Calculated properties

With PBE, we obtain for TaGe (Fm3̄m) a formation energy of 0.13 eV atom⁻¹. Calculations on Mg₂ZrHfS₆ (R3) with r²SCAN (remark: doubtful: it includes the strain energy of another functional's geometry) yield a formation energy of -1.74 eV atom⁻¹.